Compound  Case  Theory  Remark  Result
clean, distorted cubic TaN(100) surface  surface Ta atom (bonded to 5 N, and to 2 C of the adsorbate; 0.6 Å below the adsorbate-free surface's top heavy atom; one of 2 alike) beside intact adsorbed pyridine, coverage 0.65 per nm²  RPBE ΔSCF on r²SCAN+rVV10 geometries  its lab check passed, but had no case like this; the thin slab distorts; the surface is metastable, as it has a lower form; the slab is probably too thin, so it may be 0.4 eV off  ΔBE(Ta 4f7/2) vs. the substrate peak -0.15 eV
α-cristobalite SiO2(101) with 4.9 single silanols per nm²  Ta atom (in Cl3HOTa; bonded to O and 3 Cl, and to 2 O of the surface) of the adsorbed product of the step O-TaCl4* + H2O → O-TaCl3(OH)* + HCl (earlier: TaCl5 binds at O-H and loses Cl as HCl), coverage 0.61 per nm²  HSE06 ΔSCF on r²SCAN+rVV10 geometries  not checked against measurements; the product may have lower forms; less sure for a transition metal in a compound  ΔBE(Ta 4f7/2) vs. gas-phase TaCl5 (reference Ta bonded to 5 Cl) -0.54 eV